First-principles data

amorphous Si3N4 with 4.3 NH2 and 4.3 NH per nm², reaction N-H* + Ru(PhEt)(Et-chd) → N-Ru(PhEt)(Et-chd·H)* (Ru(PhEt)(Et-chd) = (1-ethyl-1,4-cyclohexadiene)(ethylbenzene)ruthenium), 1.16 nm² cell, gas at 10 Pa by transition-state theory on HSE06-D3(BJ)//r2SCAN+rVV10 (remark: r2SCAN+rVV10 missed its lab check on sticking probabilities; a lower path may exist; crowded by its periodic images; its edge-sharing tetrahedra may be unusually reactive; one patch of a glass that a learned potential made; the slab has a lower form; with estimated vibrations) -> log10[k(250 °C)/s⁻¹] for the adsorbed precursor state reacting -6.8
aqueous cleavage of the Al-O bond of Al(OH)2(H2O)-OSi(OH)3 (a cluster model of a silicate of Al) by HO2⁻ (keeping its O-O bond), explicit solvation by 3 further H2O, 1 mol dm⁻³ etchant, mechanism in which the metal first coordinates the new ligand by ωB97M-V/C-PCM//B3LYP-D4 (remark: this method missed its lab check; the change with temperature is unreliable; the metal has fewer neighbors than in many solids, so may react far more easily than its film; the metal may hold too few waters; ωB97M-V's barriers on metals are below measured ones; forms with a further bridge, which can be much lower, were left out) -> common logarithm of the transition-state theory (TST) rate per bond per second in 1 molar etchant at 80 °C 2.5
PtAl2 (Fm-3m), C migration by the interstitial mechanism by r2SCAN+rVV10 on rescaled r2SCAN geometries (remark: not checked against measurements; a lower, broken-up form of the interstitial isn't counted) -> migration energy for three-dimensional diffusion excluding zero-point energy 1.03 eV, migration energy Em for three-dimensional diffusion including r2SCAN ZPE 0.99 eV
zinc-blende InP, O_P-P_In associate, most stable geometry for each charge state by r²SCAN -> Ω_rel for q = +1 with EF at the valence-band maximum -26.1 Å³, trace of the relaxation volume tensor for q = +1, EF at the CBM -12.4 Å³, dΔE_f/dε for (001) in-plane biaxial strain (positive in tension), q = +1, εF = 0 at the VBM 101 meV/%, dE_f/dε for uniaxial stress ∥ [110] (ε > 0 in tension, q = +1, EF = E_VBM, min. over orientations) -16 meV/%, formation energy change per unit tensile strain under [110] uniaxial stress, highest value over orientations, q = +1, EF at the valence band maximum 116 meV/%
SrBr → Sr + Br (gas phase) by r2SCAN-D4//ωB97X-D3(BJ) (remark: not checked against measurements) -> bond dissociation energy at 0 K 4.03 eV
an O vacancy near the interface of Al2O3 on Al0.25Ga0.75N(0001), 4.8 Å into the amorphous Al2O3 from interface 1, the Ga face, (0001), of Al0.25Ga0.75N against Al2O3, at a site bonded to 3 Al by HSE (remark: one site in one model; this method missed its lab check; includes rebonding) -> vertical CTL from q = +1 to q = 0 with respect to the Al0.25Ga0.75N VBM 4.08 eV, Franck-Condon relaxation energy in charge state 0 after the vertical transition from +1 1.57 eV, vertical CTL from q = 0 to q = +1 with respect to the Al0.25Ga0.75N VBM 0.65 eV, Franck-Condon relaxation energy in charge state +1 after the vertical transition from 0 1.86 eV, ΔQ between the relaxed geometries of charge states +1 and 0 5.8 amu^½ Å
the aqueous cleavage of the Si-N bond of Si(NH2)3-NH2 (a cluster model of silicon nitride) by two HF, 3 further explicit waters, etchant at 1 mol/L, its parts already together, an alternative to the lowest path found, associative path by LC-ωPBE-D3(BJ)/SMD//B3LYP-D4 (remark: this method missed its lab check; ωB97M-V's Si-N barriers are far below those from measured etch rates) -> effective activation Gibbs energy at 25 °C (maximum rise above the lowest preceding minimum, reactants included) 46.6 kJ mol⁻¹
reactant complex of the gas-phase reaction CH3C(O)OH + Si(NH2)4 → NH3 + Si(NH2)3(OC(O)(CH3)), singlet; second reactant: a molecular model of an amino group; surface modeled: silicon nitride by ωB97X-D3(BJ) -> scissile H–O bond distance 1.01 angstrom, MBO(H–O) for the bond broken during the reaction 0.86, scissile Si–N bond distance 1.76 angstrom, MBO(Si–N) for the bond broken during the reaction 1.02, hydrogen–nitrogen distance for the bond that the reaction forms 1.74 angstrom, hydrogen-nitrogen bond order from Mayer analysis for the bond that the reaction forms 0.16
low-density a-InGaZnO4 model with ρ = 4.75 g·cm⁻³, O atom (neighbours In at 2.09 Å (which has 5 O), In at 2.12 Å (5 O), In at 2.15 Å (4 O); 2.46 Å from the defect) at an O vacancy (charge 0; the missing O was bonded to 3 In; nearest metals In at 1.7 Å, In at 1.9 Å, In at 2.0 Å, Zn at 3.1 Å and Zn at 3.4 Å) by r²SCAN (remark: not checked against measurements; a learned potential made the glass; with the core hole its sign may differ) -> initial-state O 1s core-level shift (CLS) from the mean O binding energy in the defect-free film -0.17 eV, change in the atom's initial-state O 1s binding energy on introducing the defect 0.42 eV
F–P bond scission of PF* to F* + P* over Rh(111) by rev-vdW-DF2 (remark: this method missed its lab check) -> reaction barrier measured from the adsorbed reactant 0.99 eV
layered hexagonal (held flat) AlN with Lu on 33.3% of the cation sites, clamped to the wurtzite phase's (0001) plane at -1% biaxial strain, one quasi-random Al32Lu16N48 cell by HSE06 on r2SCAN+rVV10 geometries (remark: not checked against measurements) -> energy above the wurtzite film 397.9 meV per formula unit
amorphous mixed oxide of indium, gallium and zinc in the atomic proportions 2:1:2, O atom (bonded to 3 In and 1 Zn; 2.54 Å from the defect) at interstitial H (charge -1; as H on metal; nearest metals Zn at 1.8 Å, In at 1.9 Å, Zn at 2.4 Å, In at 3.3 Å and Zn at 3.4 Å) by LAK on r2SCAN geometries (remark: such values missed their lab check; a learned potential made the glass; usually not the lowest form at this charge) -> NQCC C_Q for ¹⁷O -3.81 MHz
Si-Si bond cleavage in SiH2(SiH3)-SiH3 (a cluster model of silicon) by OH⁻ in aqueous solution, 3 additional explicit water molecules, 1 M etchant, associative mechanism by DLPNO-CCSD(T)/CBS//B3LYP-D4 plus ωB97M-V/SMD solvation (remark: this method missed its lab check) -> G(reactant complex) − G(separated reactants) at 25 °C 34.3 kJ mol⁻¹, G(TS1) − G(separated reactants) for Si–O formation at 25 °C 54.3 kJ mol⁻¹, Gibbs free energy of the first intermediate (adduct) relative to the separated reactants at 25 °C 42.4 kJ mol⁻¹, Gibbs free energy of TS2 (Si–Si bond cleavage) relative to the separated reactants at 25 °C 60.1 kJ mol⁻¹, ΔG(IM2) relative to isolated reactants (bond cleaved, new group on central atom, T = 25 °C) 43.3 kJ mol⁻¹, Gibbs energy ΔG of the post-reactive complex relative to the reactants at infinite separation (25 °C) -58.9 kJ mol⁻¹
process MoOCl4(g) + e⁻ → MoOCl3(g) + Cl⁺(g) + 2e⁻ by r2SCAN-D4//ωB97X-D3(BJ) (remark: not checked against measurements) -> thermodynamic threshold (T = 0 K) 15.36 eV
reaction Ru(cymene)(chd)* + O* → Ru(chd)* + cyclo[C(CH(CH3)2)CHCHC(CH3)(O)CHCH]* on Ru(10-15), chd: 1,3-cyclohexadiene, cymene: p-cymene by rev-vdW-DF2 (remark: this method missed its lab check; the barrier may be far too high, as the path may not begin at the reactant's lowest pose) -> E_act vs. separately adsorbed reactants 2.90 eV
monoclinic (P21/c) Hf0.5Zr0.5O2 with Gd on 12.5% of the cation sites and Ta on 12.5% of the cation sites, stress-free, one quasi-random Hf12Zr12Gd4Ta4O64 cell by GGA-PBEsol (remark: not checked against measurements) -> relative energy with respect to the ferroelectric Pca2_1 phase -34.9 meV per formula unit
bare tungsten(110), MoCl5 adsorbed on a full inhibitor layer of diethyl disulfide (bound by Et2S2 → 2 C2H5S*; 2.7 per nm²), less one molecule per cell,, 1.48 nm² surface unit cell by rev-vdW-DF2//r2SCAN+rVV10 (remark: not checked against measurements; the inhibitors move aside, over an unknown barrier) -> adsorption energy of the intact molecule, negative when bound -6.20 eV
Zr (P63/mmc), H_i, competing low-energy geometry, H–Zr coordination number 6, d(H–nearest ideal Zr site) = 2.27 Å by PBEsol on rescaled r2SCAN geometries (remark: not checked against measurements) -> energy relative to the most stable r2SCAN site (H with 4 Zr neighbors) excluding zero-point energy 0.01 eV
gaseous TaHCp2 by r2SCAN-D4//ωB97X-D3(BJ) (remark: the singlet is spin-contaminated, so the true gap may be twice this; strong spin-orbit coupling is left out) -> singlet–triplet gap (ES − ET) 19.1 kJ mol⁻¹
gas-phase silyl group transfer between SiBr4 and SiH4 producing SiH3SiBr3 and HBr by PW6B95-D3(BJ)//ωB97X-D3(BJ) (remark: not checked against measurements) -> activation enthalpy ΔH‡ at 298 K for the singlet pathway from isolated reactants 234.3 kJ mol⁻¹
formation of MoO(SiH3)(OH)Br2 from MoO2Br2 and SiH4 via gas-phase addition by CCSD(T)//ωB97X-D3(BJ) (remark: not checked against measurements) -> heat of reaction ΔH at 298 K 45.9 kJ mol⁻¹
gaseous IrF(NH2), name: amidofluoroiridium by CCSD(T)//ωB97X-D3(BJ) (remark: not checked against measurements; a ground state's spin is unsure) -> adiabatic ionisation potential (AIP) 9.15 eV, EA_v 1.59 eV, adiabatic electron affinity EA_ad 1.92 eV
perovskite-phase SrTiO3, (110) film at +2% biaxial strain, space group Cc, pseudocubic axes a ≤ b by GGA-PBEsol (remark: not checked against measurements; omits the quantum motion that keeps real SrTiO3 non-polar) -> average polar displacement of Ti along a 0.077 angstrom, average polar displacement of Ti along b 0.077 angstrom, mean Ti polar displacement along the c axis 0.111 angstrom
m-HfO2, Cu_Hf, spin magnetic moments of 1 and 2 μB in charge states 0 and -1, respectively, metastable in charge state -1 by HISS (remark: the same atoms are lower as another defect; the host also self-traps holes; such barriers missed their lab check, and real ones can be far lower) -> classical barrier to hole trapping by the defect in charge state -1, from configuration-coordinate curves 0.02 eV, Marcus barrier for hole capture in charge state -1 0.01 eV
the reactant complex of the gas-phase ligand exchange GaF3 + SiH2Cl2 → GaClF2 + SiH2ClF, singlet by ωB97M-V//ωB97X-D3(BJ) (remark: not checked against measurements) -> enthalpy at 298 K with respect to the infinitely separated reactants -56.2 kJ mol⁻¹
HfCl4 adsorbed on germanium (100)-(2×1) with one OH and one H on every dimer, the OH groups lined up on the same side of the row, molecular adsorption, coverage 0.78 nm⁻² by RPBE-D3//r2SCAN+rVV10 (remark: not checked against measurements; at best metastable, as a reacted form is lower in r2SCAN+rVV10) -> ΔE_ads (negative means binding) -1.21 eV
SiH3OCH(CH2N(CH3)2)(CH3)* → SiH2OCH(CH2N(CH3)2)(CH3)* + H* on the Cu(111) surface by RPBE//rev-vdW-DF2 (remark: not checked against measurements) -> ΔrE for separately adsorbed species 0.08 eV
CsC8 (P6/mmm), r²SCAN geometry by HSE -> ρ₀λ product along a (constant mean free path approximation) 15.9 ×10⁻¹⁶ Ω m², resistivity–mean free path product for transport along c, constant-λ approximation 188 ×10⁻¹⁶ Ω m², ρλ product (constant mean free path, from the direction-averaged conductivity) 22.9 ×10⁻¹⁶ Ω m²
N2H4 on the clean rutile TiO2(110) surface, molecular adsorption, coverage 0.87 nm⁻² by HSE06-D3//r2SCAN+rVV10 (remark: depends on the slab's thickness) -> ΔE_ads (negative means binding) -1.93 eV
otherwise hydrogen-terminated Si(110) surface, band of the antisymmetric Si-H stretch of SiH3 bonded to Si (one mode per cell) at the reacting site after the step Si2H6(g) → Si2H5* + H* (at two bonded surface atoms (bare Ge and bare Ge)), 1.3 nm² supercell by rev-vdW-DF2 (remark: not checked against measurements; the product may have lower forms) -> out-of-plane IR intensity per cell 1.9 km/mol
gaseous Se(SH)2, name: bis(sulfanyl)selenium by CCSD(T)//ωB97X-D3(BJ) (remark: not checked against measurements) -> IP_vert 9.42 eV, adiabatic ionisation potential (AIP) 8.62 eV, adiabatic electron affinity EA_ad 1.16 eV, VDE of the anion 2.34 eV
the reaction SiCl3N(C(CH3)(NCH3))(CH3)* → SiCl2N(C(CH3)(NCH3))(CH3)* + Cl* on Si-terminated CoSi2(111) by optB88-vdW//rev-vdW-DF2 (remark: the same calculation in rev-vdW-DF2 missed its lab check; the saddle is mainly another motion than the bond's breaking) -> transition-state energy relative to the gas-phase reactant 0.03 eV